Computed values

We ran PBE on SnGe3 (P63mc) and found that its atomic volume is 26.9 Å³ per atom.